First-principles data

Within r2SCAN, interstitial C in Ta2Si (I4/mcm) (remark: not checked against measurements) is found to have a ΔE<sub>f</sub> relative to the most stable C site (Ta-rich limit set by E<sub>f</sub> = 0 for a native defect) of 2.80 eV, a ΔE<sub>f</sub> relative to the most stable C site (Si-rich limit set by E<sub>f</sub> = 0 for a native defect) of 0.00 eV and a formation energy relative to the most stable C site, at the midpoint of the chemical potential range of 0.69 eV.